DFT results

PBEsol gives LiAuZn2Ge in No. 107 a minimum optical phonon frequency ω_min at the Γ point (imaginary modes negative) of 77.78 cm⁻¹.
PET-MAD-S 1.6 (machine-learned potential) predicts that KInPo in No. 11 has a minimum optical phonon frequency ω_min at the Γ point (imaginary modes negative) of 34.66 cm⁻¹.